DFT results

rhombohedral ordered SnSe0.75S0.25 (11-23) [R3m, #160] by DFT (r2SCAN) → surface energy 0.15 J/m2
tetragonal Ti5Ga3 [I4/mcm, #140] by DFT (r2SCAN) → formation energy -0.51 eV/atom
hexagonal Bi3(TeO6)(BO3) [P6_3, #173], neutral oxygen vacancy, in the oxygen-rich limit by DFT (r2SCAN) → formation energy 2.53 eV
tetragonal CuThSe [P4/nmm, #129] by DFT (r2SCAN) → volume 22.9 Å³/atom
L21 Co2FeAl (110) by RPBE → adsorption energy of H by RPBE -0.65 eV
Sc16Cu32Ga15As [Im-3m] by DFT (r2SCAN) → volume 14.4 Å³/atom
spinel CuAl5S8 by DFT (r2SCAN) → electronic permittivity by r2SCAN 6.13
triclinic MgBe7Ge8As4P12 [P1, #1] by r2SCANh → volume 18.5 Å³/atom
marcasite-type ruthenium dinitride by DFT (r2SCAN) → elongation of the equilibrium shape 1.18, flatness of the equilibrium shape 1.02, share of the equilibrium shape on its main form of face 48 %, mean surface energy of the equilibrium shape 1.32 J/m², formation energy of a 5 nm particle 0.359 eV per atom, sphericity of the equilibrium shape 0.89
Na2Y(CO3)F3 [Pbca] by r2SCAN+rVV10 → density 3.54 g/cm³, energy above competing phases -2 meV/atom, cohesive energy 5.54 eV/atom
Ag2HgSiSeS3 [Pmn21] by r2SCAN+rVV10 → formation energy -0.38 eV/atom
cubic W7Mo24Ge (111) [Fm-3m, #225] by DFT (r2SCAN) → surface energy 3.22 J/m2